First-principles data

DFT-r2SCAN predicts that trigonal InGa₃P₂Sb₂ (P3m1) has a theoretical electronic band gap of 0.00 eV. PBEsol+D3 predicts that rhombohedral InAl₂BP₄ (R3m) (16 GPa) has a theoretical electronic band gap of 0.00 eV. DFT-HSE06 gives tetragonal Au₃Zn (P4/mmm) a theoretical electronic band gap of 0.00 eV. r2SCAN+rVV10 predicts that Sn2SiGe3 (Cm) (remark: doubtful: the gap is so narrow that the bands may be crossed or inverted) has a theoretical electronic band gap of 0.06 eV.